{"compound": "Nb2Co2GaSb", "space_group": "I-42d", "method": "sX-LDA", "calculated direct gap E_g,dir [eV]": 0.504}
{"compound": "Ta₅In", "space_group": "#12", "system": "molybdenum substitutional on tantalum (site 1 of 3), 1 of 20 replaced", "method": "BEEF-vdW", "remark": "doubtful: it includes the strain energy of another functional's geometry", "ΔE_sub [eV]": -0.11}
{"compound": "MnFe₂Co₃ (010) surface", "space_group": "#65", "system": "4.0 Å thin film", "method": "SOGGA", "magnetization M [Bohr magnetons per atom]": 2.30}
{"compound": "ZrMoO₄ (100) surface", "space_group": "#65", "system": "13.4 Å thin film", "method": "HSE", "remark": "doubtful", "E_vac − E_CBM [eV]": 4.86}
{"compound": "Fe₃Al₂Si", "space_group": "#194", "method": "GGA-PBEsol", "remark": "without LO-TO splitting", "maximum zone-center phonon frequency (no LO-TO splitting) [1/cm]": 502}
{"compound": "Na₂MgIrO₄", "space_group": "#10", "system": "nitrogen substitutional on oxygen (6-fold site), doped with 6.25% nitrogen", "method": "GGA-PBEsol", "N(E) within ~0.4 eV of E_F [states/eV per atom]": 0.379, "spin polarization ratio near the Fermi energy [%]": -37.16, "total spin moment per cell [μB]": 0.947, "highest spin moment of any atom [μB]": 0.483}
{"compound": "Ti2TaSb", "space_group": "P42/mmc", "system": "Hf substituting for Ta, 1 in 8", "method": "GGA-PBEsol", "ΔE_sub [eV]": -0.11}
{"compound": "AlAsO₄ (100) surface", "space_group": "#4", "system": "8.9 Å thin film", "method": "HISS", "remark": "doubtful: a missing or small moment may come from starting with too little spin, or none", "IP [eV]": 7.86}